According to r²SCAN, Ca3AgGa3 (space group C2/m) has a number of 4d electrons per silver atom in filled states of 9.8, a mean energy of the filled silver 4d states measured from the Fermi level of -5.12 eV, a number of 4s electrons per gallium atom in filled states of 1.4, a mean energy of the filled gallium 4s states measured from the Fermi level of -6.07 eV, a number of 4p electrons per gallium atom in filled states of 2.9 and a mean energy of the filled gallium 4p states measured from the Fermi level of -1.75 eV.
At the r²SCAN+rVV10 level, Ag2Br8CsNb (space group P-1) shows a number of 5p electrons per cesium atom in filled states of 6.0, a VBM-referenced center of mass of the occupied Cs 5p partial DOS of -7.79 eV, a number of 4d electrons per silver atom in filled states of 9.9, a VBM-referenced center of mass of the occupied Ag 4d partial DOS of -2.74 eV, a number of 4d electrons per niobium atom in filled states of 3.6 and a number of 4p electrons per bromine atom in filled states of 5.4.
At the r²SCAN+rVV10 level, SeSn3Te3 (space group P21/m) shows a number of 5s electrons per tin atom in filled states of 1.7, a mean energy of the filled tin 5s states measured from the Fermi level of -6.52 eV, a number of 5p electrons per tin atom in filled states of 2.0, a number of 5s electrons per tellurium atom in filled states of 1.8, a mean energy of the filled tellurium 5s states measured from the Fermi level of -11.10 eV and a number of 5p electrons per tellurium atom in filled states of 4.3.
At the r²SCAN level, Al2Ga4Zn3 (space group P3m1) shows a number of 3p electrons per aluminum atom in filled states of 2.3 and a mean energy of the filled aluminum 3p states measured from the Fermi level of -4.40 eV.
At the r²SCAN level, AsCu2KS3 (space group P-1) shows a number of 3p electrons per potassium atom in filled states of 6.0, a VBM-referenced center of mass of the occupied K 3p partial DOS of -14.51 eV, a number of 3d electrons per copper atom in filled states of 9.7, a VBM-referenced center of mass of the occupied Cu 3d partial DOS of -2.07 eV, a number of 4s electrons per arsenic atom in filled states of 1.8 and a VBM-referenced center of mass of the occupied As 4s partial DOS of -11.31 eV.
At the r²SCAN+rVV10 level, K2Dy2NpSe6 (space group C2/m) shows a number of 3p electrons per potassium atom in filled states of 6.0, a VBM-referenced center of mass of the occupied K 3p partial DOS of -13.09 eV, a number of 5d electrons per dysprosium atom in filled states of 1.8, a number of 6d electrons per neptunium atom in filled states of 2.3, a number of 5f electrons per neptunium atom in filled states of 3.9 and a VBM-referenced center of mass of the occupied Np 5f partial DOS of -0.48 eV.
At the r²SCAN+U level, CuF6Na2Ni (space group P21/c) shows a number of 3d electrons per copper atom in filled states of 9.1, a VBM-referenced center of mass of the occupied Cu 3d partial DOS of -3.07 eV, a number of 3d electrons per nickel atom in filled states of 8.1, a VBM-referenced center of mass of the occupied Ni 3d partial DOS of -1.91 eV, a number of 2p electrons per fluorine atom in filled states of 5.8 and a VBM-referenced center of mass of the occupied F 2p partial DOS of -3.15 eV.
According to r²SCAN, AcO3PtRb (space group C2/m) has a number of 5f electrons per actinium atom in filled states of 0.5, a VBM-referenced center of mass of the occupied Ac 5f partial DOS of -3.22 eV, a number of 2p electrons per oxygen atom in filled states of 4.8 and a VBM-referenced center of mass of the occupied O 2p partial DOS of -3.46 eV.
At the r²SCAN+rVV10 level, F3H6InN2 (space group C2/m) shows a number of 1s electrons per hydrogen atom in filled states of 0.4, a VBM-referenced center of mass of the occupied H 1s partial DOS of -5.34 eV, a number of 2p electrons per fluorine atom in filled states of 5.7 and a VBM-referenced center of mass of the occupied F 2p partial DOS of -1.77 eV.
According to r²SCAN, O6PbSnSr2 (space group P21/c) has a number of 6s electrons per lead atom in filled states of 0.9, a VBM-referenced center of mass of the occupied Pb 6s partial DOS of -6.93 eV, a number of 6p electrons per lead atom in filled states of 0.9, a VBM-referenced center of mass of the occupied Pb 6p partial DOS of -3.12 eV, a number of 5s electrons per tin atom in filled states of 0.6 and a VBM-referenced center of mass of the occupied Sn 5s partial DOS of -6.02 eV.
At the r²SCAN level, CeCoGa5 (space group P4/mmm) shows a number of 4s electrons per gallium atom in filled states of 1.1, a mean energy of the filled gallium 4s states measured from the Fermi level of -6.18 eV, a number of 4p electrons per gallium atom in filled states of 1.9 and a mean energy of the filled gallium 4p states measured from the Fermi level of -3.22 eV.
At the r²SCAN+U level, IrLa2NiO6 (space group P21/c) shows a number of 5d electrons per iridium atom in filled states of 6.7, a VBM-referenced center of mass of the occupied Ir 5d partial DOS of -3.52 eV, a number of 2p electrons per oxygen atom in filled states of 4.9 and a VBM-referenced center of mass of the occupied O 2p partial DOS of -3.84 eV.
At the r²SCAN level, AuGaGe (space group F-43m) shows a number of 5d electrons per gold atom in filled states of 9.5, a mean energy of the filled gold 5d states measured from the Fermi level of -5.84 eV, a number of 4s electrons per gallium atom in filled states of 1.4, a mean energy of the filled gallium 4s states measured from the Fermi level of -6.22 eV, a number of 4p electrons per gallium atom in filled states of 1.9 and a mean energy of the filled gallium 4p states measured from the Fermi level of -4.49 eV.
According to r²SCAN+rVV10, C10H10Cl2 (space group P21) has a number of 2p electrons per carbon atom in filled states of 3.1, a number of 1s electrons per hydrogen atom in filled states of 0.7, a VBM-referenced center of mass of the occupied H 1s partial DOS of -5.06 eV, a number of 3p electrons per chlorine atom in filled states of 5.2 and a VBM-referenced center of mass of the occupied Cl 3p partial DOS of -2.44 eV.
At the r²SCAN level, BaN8Np3Sr2 (space group R3m) shows a number of 2p electrons per nitrogen atom in filled states of 3.9 and a VBM-referenced center of mass of the occupied N 2p partial DOS of -1.98 eV.
According to r²SCAN, AlGa2Ge2PdSc3 (space group Amm2) has a number of 4p electrons per germanium atom in filled states of 3.1 and a mean energy of the filled germanium 4p states measured from the Fermi level of -3.58 eV.
At the r²SCAN+rVV10 level, KLiReBr6 (space group P-31c) shows a number of 3p electrons per potassium atom in filled states of 6.0, a VBM-referenced center of mass of the occupied K 3p partial DOS of -12.60 eV, a number of 5d electrons per rhenium atom in filled states of 5.1, a VBM-referenced center of mass of the occupied Re 5d partial DOS of -2.75 eV, a number of 4p electrons per bromine atom in filled states of 5.4 and a VBM-referenced center of mass of the occupied Br 4p partial DOS of -2.15 eV.
According to r²SCAN, Ag6LaSi2 (space group P4/mmm) has a number of 3p electrons per silicon atom in filled states of 3.1 and a mean energy of the filled silicon 3p states measured from the Fermi level of -3.27 eV.
According to r²SCAN, CeEuCo4Si4 (space group P4/mmm) has a number of 4f electrons per europium atom in filled states of 6.7, a mean energy of the filled europium 4f states measured from the Fermi level of -0.50 eV, a number of 3d electrons per cobalt atom in filled states of 8.0, a mean energy of the filled cobalt 3d states measured from the Fermi level of -1.97 eV, a number of 3p electrons per silicon atom in filled states of 2.9 and a mean energy of the filled silicon 3p states measured from the Fermi level of -3.32 eV.
According to r²SCAN, Ag4Sc5Y (space group P4/mmm) has a number of 4d electrons per yttrium atom in filled states of 2.3, a mean energy of the filled yttrium 4d states measured from the Fermi level of -0.85 eV, a number of 3d electrons per scandium atom in filled states of 1.8, a mean energy of the filled scandium 3d states measured from the Fermi level of -1.43 eV, a number of 4d electrons per silver atom in filled states of 9.7 and a mean energy of the filled silver 4d states measured from the Fermi level of -5.30 eV.
At the r²SCAN+rVV10 level, scandium(III) telluride (space group Fddd) shows a number of 3d electrons per scandium atom in filled states of 1.7, a VBM-referenced center of mass of the occupied Sc 3d partial DOS of -2.56 eV, a number of 5s electrons per tellurium atom in filled states of 1.8, a VBM-referenced center of mass of the occupied Te 5s partial DOS of -11.02 eV, a number of 5p electrons per tellurium atom in filled states of 4.6 and a VBM-referenced center of mass of the occupied Te 5p partial DOS of -2.60 eV.
According to r²SCAN, Al2IrMn2PtTi2 (space group P-4m2) has a number of 5d electrons per platinum atom in filled states of 8.9, a mean energy of the filled platinum 5d states measured from the Fermi level of -4.63 eV, a number of 3p electrons per aluminum atom in filled states of 2.6 and a mean energy of the filled aluminum 3p states measured from the Fermi level of -3.86 eV.
According to r²SCAN, Mg2Ni2Sc3 (space group Cmmm) has a number of 3d electrons per scandium atom in filled states of 2.0, a mean energy of the filled scandium 3d states measured from the Fermi level of -1.52 eV, a number of 3d electrons per nickel atom in filled states of 8.9 and a mean energy of the filled nickel 3d states measured from the Fermi level of -2.10 eV.
At the r²SCAN level, O12Sr6Tc2Zn (space group C2/m) shows a number of 3d electrons per zinc atom in filled states of 9.9, a VBM-referenced center of mass of the occupied Zn 3d partial DOS of -5.09 eV, a number of 4d electrons per technetium atom in filled states of 4.6, a VBM-referenced center of mass of the occupied Tc 4d partial DOS of -4.44 eV, a number of 2p electrons per oxygen atom in filled states of 5.1 and a VBM-referenced center of mass of the occupied O 2p partial DOS of -3.17 eV.
At the r²SCAN level, CsO6ScSe2 (space group Pnma) shows a number of 2p electrons per oxygen atom in filled states of 4.9 and a VBM-referenced center of mass of the occupied O 2p partial DOS of -2.26 eV.
At the r²SCAN level, Cu7P12S9Cl7 (space group P63mc) shows a number of 3d electrons per copper atom in filled states of 9.7, a VBM-referenced center of mass of the occupied Cu 3d partial DOS of -1.76 eV, a number of 3p electrons per phosphorus atom in filled states of 3.2, a number of 3p electrons per sulfur atom in filled states of 4.2, a number of 3p electrons per chlorine atom in filled states of 5.6 and a VBM-referenced center of mass of the occupied Cl 3p partial DOS of -3.30 eV.
At the r²SCAN level, Al3CoSi2Zr3 (space group P-62m) shows a number of 4d electrons per zirconium atom in filled states of 3.2, a mean energy of the filled zirconium 4d states measured from the Fermi level of -2.55 eV, a number of 3d electrons per cobalt atom in filled states of 7.9, a mean energy of the filled cobalt 3d states measured from the Fermi level of -2.16 eV, a number of 3p electrons per aluminum atom in filled states of 2.2 and a mean energy of the filled aluminum 3p states measured from the Fermi level of -3.93 eV.
According to r²SCAN, Ca2Ag5Zn2Al (space group P4/mbm) has a number of 4d electrons per silver atom in filled states of 9.8, a mean energy of the filled silver 4d states measured from the Fermi level of -5.22 eV, a number of 3d electrons per zinc atom in filled states of 10, a mean energy of the filled zinc 3d states measured from the Fermi level of -7.77 eV, a number of 3p electrons per aluminum atom in filled states of 2.8 and a mean energy of the filled aluminum 3p states measured from the Fermi level of -2.87 eV.
According to r²SCAN, In2NiSc5 (space group Pbam) has a number of 3d electrons per scandium atom in filled states of 1.8, a mean energy of the filled scandium 3d states measured from the Fermi level of -1.44 eV, a number of 3d electrons per nickel atom in filled states of 8.8, a mean energy of the filled nickel 3d states measured from the Fermi level of -2.14 eV, a number of 5s electrons per indium atom in filled states of 1.3 and a mean energy of the filled indium 5s states measured from the Fermi level of -5.92 eV.
At the r²SCAN level, Al5Co6Fe (space group Cmmm) shows a number of 3d electrons per iron atom in filled states of 6.6, a mean energy of the filled iron 3d states measured from the Fermi level of -3.35 eV, a number of 3d electrons per cobalt atom in filled states of 8.0, a mean energy of the filled cobalt 3d states measured from the Fermi level of -1.94 eV, a number of 3p electrons per aluminum atom in filled states of 2.4 and a mean energy of the filled aluminum 3p states measured from the Fermi level of -4.21 eV.
According to r²SCAN+rVV10, C17H15BrO2 (space group P21) has a number of 4p electrons per bromine atom in filled states of 5.0 and a VBM-referenced center of mass of the occupied Br 4p partial DOS of -2.74 eV.
According to r²SCAN+rVV10, B2Cl4 (space group Pbca) has a number of 2p electrons per boron atom in filled states of 2.1, a number of 3p electrons per chlorine atom in filled states of 5.2 and a VBM-referenced center of mass of the occupied Cl 3p partial DOS of -2.30 eV.